When the (110) facet of cubic antiperovskite AsNSr3 is calculated with r²SCAN (remark: may be polar), the surface energy is 1.3 J/m².
We ran r²SCAN on the (010) facet of AsCuS (space group Pbcn) and found that its surface energy is 0.4 J/m².
When the (130) surface of LaSnBi (space group Cmcm) is calculated with r²SCAN+rVV10, the surface energy is 0.9 J/m².
When the (11-20) surface of Nd2Fe15Co2 (space group R-3m) is calculated with r²SCAN, the surface energy is 1.9 J/m².
We ran r²SCAN on the (121) facet of O4VZn2 (space group Imma) and found that its surface energy is 1.1 J/m².
We ran r²SCAN on the (110) facet of PtSbTi6 (space group Pm-3) and found that its surface energy is 2.1 J/m².
When the (001) facet of Al3FeSi2 (space group Pbcn) (NM calculation) is calculated with r²SCAN, the surface energy is 1.4 J/m².
When the (110) facet of AgTe5 (space group Cmcm) is calculated with r²SCAN+rVV10, the surface energy is 0.4 J/m².